Computed values

hydroxylated (-111) surface of monoclinic ZrO<sub>2</sub>, with 4.5 bridging OH groups per nm², reaction Hf(OtBu)4 → Hf(OtBu)3* + OtBu* (Hf(OtBu)4 = tetrakis(tert-butoxo)hafnium), lateral cell area 1.33 nm², under 10 Pa of gas; transition-state theory on r2SCAN+rVV10 (remark: this method missed its lab check on sticking probabilities; a lower path may exist; crowded by its periodic images; includes a rearrangement of the surface; the product can fall back, so it assumes a further step that takes 1 s; the saddle may be that of another motion; with estimated vibrations); log10 of the site-normalized net reaction rate in s⁻¹ at 150 °C, with competing channels neglected: -7.1; log10 of the site-normalized net reaction rate in s⁻¹ at 250 °C, with competing channels neglected: -5.6; log10 of the site-normalized net reaction rate in s⁻¹ at 350 °C, with competing channels neglected: -5.0; log10 of the site-normalized net reaction rate in s⁻¹ at 450 °C, with competing channels neglected: -6.9
Ti:ZrO<sub>2</sub> in the antipolar Pbca phase, 6.25 cation% Ti, lattice-matched to the polar phase's (111) plane under -2% biaxial strain, own minimum-energy orientation, cation disorder from a single Zr<sub>30</sub>Ti<sub>2</sub>O<sub>64</sub> SQS; r2SCAN+rVV10; crystal volume per cation-sublattice site: 32.65 Å³; half the trace of the in-plane stress tensor (tensile positive): -7.0 GPa